DFT results

## ScInAlN3 [P3m1, #156]
MACE-MPA-0+D3(BJ) (machine-learned potential) results
lowest zone-center optical phonon frequency (negative if imaginary): 127.9 cm⁻¹